DFT results

Q: What does PBEsol give for V_{Mn}^{0} in a sheet of TaMnTe2 (32-atom cell)?
A: The out-of-plane distance between the outermost atoms is 4.701 Å and the maximum change in position of a host atom is 0.368 Å.

Q: What does HSE06 give for SrCa3O12 (C2)?
A: The excess enthalpy over a mechanical mixture of Aea2 SrO3 and Aea2 CaO3 is 2.249 meV per atom.

Q: What does HSE06 give for TiRh3(10-11) surface (P63/mmc) (9.5 Å film) (remark: doubtful: it includes the strain energy of another functional's geometry)?
A: The surface energy γ is 2.56 J/m^2.

Q: What does PBEsol give for Na_{Rh} in CsCl-type RhIn (Pm-3m) (1 in 16)?
A: The energy of substitution is 1.35 eV.